Simulation summary

formula  functional  shortest W-H distance (centre to ligand) [Å]  longest W-H distance (centre to ligand) [Å]  intrinsic atomic orbital charge on the central W [e]  Bader charge on the central W [e]
gaseous WH6  PBE0-D3(BJ)  1.651  1.699  0.66  1.69